Simulation summary

Q: What does DD-PBE0 on HSE06 geometries give for the Fe-H pair (Fe_Ga–H_i) in wurtzite gallium mononitride [P63mc, no. 186] (charge 0, spin 2, about Cs symmetry, nucleus: Ga with 4 N at 1.92 to 1.96 Å, 3.25 Å from the atom with the most spin, mean of 2 alike)?
A: The ⁶⁹Ga quadrupole coupling constant is -5.24 MHz and the Voronoi spin population of the atom is 0.011 electrons.

Q: What does RPBE give for the Ni adatom on Ni-terminated δ-Ni2Si(100) (ideal bulk truncation, energetically most favorable termination) (remark: the same calculation in r2SCAN missed its lab check on pure metals' adatoms; a lower path may exist)?
A: The hopping barrier across [010] is 1.37 eV and the E_f + Em, diffusion ⊥ [010], stoichiometric, 300 °C is 1.70 eV.

Task: estimate the RPBE//r²SCAN+rVV10 result for the reaction Si2H6(g) + H* → Si2H5* + H2(g) (exchange with a surface group; the molecule's Si atom gives one of its own H atoms to the leaving group, and takes the surface's) at a surface Si atom on H-covered Si(110) (1.25 nm² cell) (remark: not checked against measurements).
Answer: forward reaction barrier from the adsorbed state 2.09 eV, energy of the transition state above the separated reactants 2.22 eV, barrier for the back reaction of the adsorbed products 1.99 eV and maximum uphill energy along the full pathway through desorption, from any state to any later one 2.22 eV

Q: What does rev-vdW-DF2 give for one gallium atom incorporated on the iridium sublattice of IrSi at 0.8 Å below the silicon-terminated (011) face (indexed with b < a < c, Ga off-site after relaxation)?
A: The Ga height above the topmost atoms of the clean surface is 0.51 angstrom, the Ga offset from the lattice site is 1.51 angstrom, the Ga–Ir nearest-neighbour distance is 2.56 angstrom, the Ga–Si nearest-neighbour distance is 2.71 angstrom, the QTAIM charge of Ga is 0.39 e and the greatest distance moved by a host atom is 0.23 angstrom.

Task: estimate the HSE06 result for Y,V-codoped polar orthorhombic ZrO2 (Pca2₁) with 9.38% Y and 9.38% V on the cation sites (zero external stress, one Zr26Y3V3O64 SQS supercell, one domain, index 1 for the long axis and 3 for the polar axis, pointing along P relative to fluorite) (remark: not checked against measurements; the polar phase is strongly distorted).
Answer: piezoelectric constant e31 -2.63 C m⁻², piezoelectric constant e32 -2.17 C m⁻², piezoelectric constant e15 -0.63 C m⁻² and piezoelectric constant e24 0.82 C m⁻²

Task: estimate the PBEsol on r²SCAN+rVV10 geometries result for tetragonal BaTiO3 with Zr replacing Ti at the 180° domain wall on (100) (strained to match SrTiO3 in a and b, defect carrying charge 0 at (0.5, 0.5, 0.5) in units of the non-polar parent's lattice vectors, sheet density of one defect per 65 Å² of wall) (remark: not checked against measurements).
Answer: defect binding energy at the domain wall, where positive values favor binding 0.026 eV and unsigned energy difference of the defect between the two domains 0.000 eV

Q: What does RPBE on rescaled PBEsol geometries give for a free-standing 0.56 nm diameter [111] nanowire of Co [Fm-3m] (14 atoms per repeat, 300 K, current along the wire) (remark: not checked against measurements; a lower magnetic state may have been missed; very sensitive to the Fermi level)?
A: The Sharvin conductance is 2.22 G₀, the area-normalized ballistic conductance is 0.676 ×10¹⁵ S/m², the Sharvin conductance per unit area relative to the bulk value is 0.434, the (σ/τ)/(σ/τ)_bulk at equal constant τ is 0.383 and the majority-spin fraction of the ballistic conductance is 53 %.

Q: What does rev-vdW-DF2//r²SCAN+rVV10 give for the reaction N-GaEt2* + NH3 → N-GaEt(NH2)* + C2H6 (co-reactant's ligand exchange; following N-H* + GaEt3 → N-GaEt2* + C2H6; the grafted Ga is bonded to one N and one NH2 of the surface) on β-Si3N4(0001) surface with 6.0 NH2/nm² and 6.0 NH/nm² (cell cross-section 1.50 nm² parallel to the surface) (remark: r2SCAN+rVV10 missed its lab check on barriers)?
A: The forward reaction barrier from the adsorbed state is 1.48 eV, the energy of the transition state above the separated reactants is 1.07 eV and the Ea,rev (from an intermediate) is 2.32 eV.

Task: estimate the transition-state theory on r²SCAN+rVV10 result for the etch step (*Ge)(*GeH)(*Si)SiH + HF(g) → (*GeH)(*Si)SiHF + *GeH (HF breaking the Si-Ge back bond) on Si0.5Ge0.5(100)-2×1 with one H saturating the dangling bond of each dimer atom (Si site, nearest neighbors before the step: H 1.49 Å, Si 2.36 Å, Ge 2.40 Å, Ge 2.45 Å, bond broken: 2.40 Å, cell area: 1.22 nm²) (remark: this method missed its lab check on barriers; one random arrangement of the alloy).
Answer: log10 of the forward rate per vacant site (s⁻¹) from the gas at a reactant partial pressure of 1 Torr and 25 °C -17.6, log10 of the forward rate per vacant site (s⁻¹) from the gas at a reactant partial pressure of 1 Torr and 250 °C -8.7, log10 of the forward rate per vacant site (s⁻¹) from the gas at a reactant partial pressure of 1 Torr and 600 °C -3.8, base-10 logarithm of the first-order rate constant in s⁻¹ for reaction of the adsorbed reactant at 25 °C -12.2 and base-10 logarithm of the first-order rate constant in s⁻¹ for reaction of the adsorbed reactant at 250 °C -1.8

Q: What does HSE06 give for the tetragonal (P42/nmc) phase of Hf0.5Zr0.5O2 doped with Ho on 6.25% of cation sites, with 1.56% of the O sites vacant for charge compensation (cell and ions relaxed to zero stress, single Hf15Zr15Ho2O63 SQS cell) (remark: not checked against measurements)?
A: The shortest axis of the pseudocubic unit cell is 5.084 angstrom, the intermediate edge length of the pseudocubic cell is 5.092 angstrom and the longest pseudocubic lattice parameter is 5.174 angstrom.

Q: What does rev-vdW-DF2 give for W_2/MgO(100) (clean surface) (lowest-energy structure found, unreacted with the surface) (remark: the same calculation in r2SCAN+rVV10 missed its lab check)?
A: The cluster binding energy per atom vs. separated adatoms on the surface (positive = bound) is 2.11 eV, the E_detach (one atom to an isolated adatom) is 4.23 eV, the E_f/atom, referenced to the bulk metal is 4.95 eV and the per-atom atomisation energy of the adsorbed cluster into gas-phase atoms, leaving the clean slab is 3.79 eV.

Task: estimate the RPBE on rescaled r²SCAN geometries result for O hopping between interstitial positions in elemental tantalum (Ta) [Im-3m, no. 229] (remark: the same calculation in r2SCAN missed its lab check on diffusivities).
Answer: migration energy for three-dimensional diffusion excluding zero-point energy 0.88 eV and 3D diffusion barrier with r2SCAN zero-point correction 0.86 eV

Task: estimate the r²SCAN result for an O atom (bonded to 2 In, 1 Ga and 1 Zn; 3.27 Å from the defect) at an O vacancy holding one H (charge -1; as H on metal; the missing O was bonded to 1 Ga and 3 Zn; nearest metals Zn at 2.0 Å, Ga at 2.0 Å, In at 2.1 Å, Zn at 2.8 Å and Ga at 2.9 Å) in melt-quenched amorphous InGaZnO4 (quench rate 3 K/ps) (remark: such values missed their lab check; a learned potential made the glass; metals trap two of the electrons, and in HSE06 such forms are almost never as stable as charge +1).
Answer: electric quadrupole coupling constant C_Q of the O-17 nucleus 3.74 MHz and asymmetry ηQ of the quadrupole coupling tensor 0.69

Task: estimate the PBE0-D3(BJ)//ωB97X-D3(BJ) result for O⁻ formation from gaseous CF3NO by electron-induced ion-pair dissociation, leaving a rearranged CF3N⁺ fragment (parent molecule: trifluoronitrosomethane) (remark: not checked against measurements).
Answer: thermochemical threshold at 0 K 14.59 eV

Task: estimate the HSE06 result for m-ZrO2 (-111) twin boundary (remark: not checked against measurements; may depend on the cell's size).
Answer: grain boundary energy 0.904 J/m2

Task: estimate the r²SCAN-D4//ωB97X-D3(BJ) result for gas-phase negative ion formation via e⁻ + CrO2F → CrO2 + F⁻ (remark: not checked against measurements; the double hybrid and the other functionals disagree).
Answer: thermochemical threshold at 0 K 2.09 eV

Task: estimate the PBE0-D3(BJ)//ωB97X-D3(BJ) result for the gas-phase dissociative electron attachment e⁻ + SbOF → SbO⁻ + F (remark: not checked against measurements).
Answer: thermochemical threshold at 0 K 2.95 eV

Q: What does r²SCAN on r²SCAN+rVV10 geometries give for the reaction Si-N + HBr → Si-Br + H-N of one molecule with one Si-N bond in vitreous Si2N2O (a single 1.75 Å bond taken as typical, Si under attack has 2 Si–O and 2 Si–N bonds, leaving N bridges 3 Si with angles of 131° and 132° to the attacked bond) (remark: barely checked against measurements; a learned potential made the glass; probably about 0.2 eV too low, to judge by coupled cluster on molecules)?
A: The reaction barrier measured from the free molecule and the empty glass is 3.40 eV and the activation energy relative to the molecule's lowest-energy state next to the bond is 1.51 eV.

Q: What does PBEsol give for Sr3In4Pb [Cmcm, no. 63] (r²SCAN geometry, a < b < c setting)?
A: The G/A (ballistic) across (111) is 0.141 ×10¹⁵ S/m².

Task: estimate the HSE06 result for H interstitial near the amorphous SiO2/amorphous InGaZnO4 interface (z = 0.9 Å into a-InGaZnO4 (z = 0 at interface 1), nearest bonded atoms 1 O at q = +1 and 2 Ga at q = -1) (remark: one site in one model; a metastable level; the glass itself may hold the carrier; this method missed its lab check).
Answer: (0/-1) charge transition level above the VBM of amorphous InGaZnO4 1.68 eV, (0/-1) charge transition level below the CBM of amorphous InGaZnO4 0.95 eV, (0/-1) charge transition level above the VBM of amorphous SiO2 2.05 eV and (0/-1) charge transition level below the CBM of amorphous SiO2 5.42 eV

Q: What does ωB97M-V//ωB97X-D3(BJ) give for the gas-phase dissociative electron attachment e⁻ + ZnEt(OiPr) → Zn(OiPr) + C2H5⁻ (remark: not checked against measurements)?
A: The thermochemical threshold at 0 K is 3.21 eV.

Q: What does transition-state theory on optB88-vdW//r²SCAN+rVV10 give for bis(cyclopentadienyl)ruthenium adsorbed on a full inhibitor layer of bis(dimethylamino)dimethylsilane (bound by SiMe2(NMe2)2 + H* → SiC4H12N* + C2H7N; 2.1 per nm²) on amorphous SiO2 surface bearing 4.1 OH groups per nm² (10 Pa gas pressure, 1.45 nm² cell) (remark: not checked against measurements; one patch of a glass that a learned potential made; the slab has a lower form; with estimated vibrations)?
A: The log10(θ) at adsorption-desorption equilibrium for the intact molecule, 250 °C, reactions ignored is -3.7.

Task: estimate the r²SCAN + T-matrix and Boltzmann transport result for a Mo-on-Si substitution in 3C-carborundum [F-43m, no. 216] (neutral charge state, spin magnetic moment 2 μB) (remark: this method missed its lab check; leaves out scattering by the defect's spin or reorientation; may not be converged in the phonon mesh; rough, as it's largely extrapolated to long waves).
Answer: κL at room temperature with 1 × 10²¹ defects/cm³ 80.7 W/(m K)

Q: What does a collision-limit estimate on ωB97M(2)//PBE0-D3(BJ) give for the gas-phase reaction HfI(NMe2)3 → Hf(NMe2)3 + I (remark: not checked against measurements)?
A: The upper bound on log10(k∞/s⁻¹) at 200 °C is -28.5, the upper bound on log10(k∞/s⁻¹) at 300 °C is -20.6 and the upper bound on log10(k∞/s⁻¹) at 400 °C is -15.0.

Q: What does r²SCAN-D4//ωB97X-D3(BJ) give for gas-phase Ru(CO)(PH3)⁺ production via e⁻ + Ru(CO)2(PH3) → Ru(CO)(PH3)⁺ + CO + 2e⁻ (remark: not checked against measurements)?
A: The thermochemical threshold at 0 K is 8.76 eV.

Task: estimate the HSE06//r²SCAN+rVV10 result for AlN(10-10), with one NH2 on each top Al and one H on each top N, after adsorbing 1.1 HF per nm² (simulation cell with a 0.93 nm² cross-section parallel to the surface).
Answer: valence-band maximum (VBM) of the upper half-slab on the absolute vacuum scale -5.80 eV and LUMO energy of the top half of the slab with respect to the vacuum level -0.89 eV

Task: estimate the HSE06 on r²SCAN+rVV10 geometries result for cubic rocksalt (B1) AlN with 33.3% yttrium substitution on the cation sublattice (cell and ions relaxed to zero stress, single Al32Y16N48 SQS cell) (remark: the same calculation in r2SCAN+rVV10 missed its lab check).
Answer: energy relative to the wurtzite phase 292.3 meV per formula unit

Task: estimate the PBEsol ΔSCF on r²SCAN geometries result for a N-on-B antisite defect in boron nitride (BN) [F-43m, no. 216] (charge 0, atom: B with 4 N at 1.46 to 1.59 Å, 2.9 Å from the defect) (remark: such values missed their lab check, which had only other elements).
Answer: B 1s binding energy shift with respect to the pristine bulk -0.69 eV

Q: What does ωB97M-V/SMD//B3LYP-D4 with no outer waters give for [Cu(C2H3O2)(H2O)](aq) (linear, singlet, ligand bound by 1 carboxyl O; ligand, in any protonation state: acetate)?
A: The HOMO energy level (E_HOMO) is -9.162 eV, the orbital energy of the possibly diffuse LUMO is 0.576 eV, the ΔE_solv (continuum model) is -104.8 kJ mol⁻¹ and the total dipole μ_tot is 9.78 D.

Task: estimate the r²SCAN result for an O atom (neighbours Zn at 1.96 Å (which has 4 O), Zn at 2.01 Å (4 O), Zn at 2.06 Å (4 O), Zn at 2.08 Å (4 O); 2.47 Å from the defect) with the most spin in its sphere at interstitial H (charge 0; as H on metal; nearest metals Zn at 1.7 Å, Zn at 1.8 Å, Zn at 3.0 Å, Zn at 3.2 Å and Zn at 3.3 Å) in amorphous Ga-Zn oxide (Ga:Zn = 1:5) (remark: a learned potential made the glass; this form is never the stable one in HSE06).
Answer: ¹⁷O Fermi contact term -35.0 MHz, smallest-magnitude principal value of the ¹⁷O hyperfine tensor -4.0 MHz, ¹⁷O hyperfine coupling Ayy (intermediate-magnitude principal value) -5.0 MHz and principal ¹⁷O HFCC (largest in magnitude) -95.0 MHz

Task: estimate the ωB97X-D3(BJ) result for gaseous Zn(MeCp)⁻ (singlet, rearranged, anion of: (methylcyclopentadienyl)zinc).
Answer: Hirshfeld charge of the zinc atom -0.19 e

Q: What does harmonic transition-state theory on RPBE//rev-vdW-DF2 give for the reaction Si3H8* + Cl* → SiH3SiH2SiH2* + HCl* on Si-terminated ZrSi2(021) (axes c < a < b) (remark: probably too high; only an estimate, as no saddle converged; further bonds break past the saddle)?
A: The 300 °C reverse rate constant per site at unit coverages, log10(k/s⁻¹) is 11.5.